r2SCAN+D3(BJ) run on FeOCl-type zirconium chloronitride, sheet, 1L finished: hole effective mass (harmonic mean over directions) = 0.489 m_0
rVV10 run on Te2Se in P63mc (remark: doubtful: the gap is so narrow that the bands may be inverted) finished: hole effective mass (harmonic mean over directions) = 0.234 m_0